Simulation summary

We ran r2SCAN+U on NiPtIrO₆ in P-31c (at 600 kelvin) and found that its lattice thermal conductivity along the a axis is 7.5 W/m·K, its b-axis lattice thermal conductivity is 7.5 W/m·K and its lattice thermal conductivity along [001] is 4.0 W/m·K.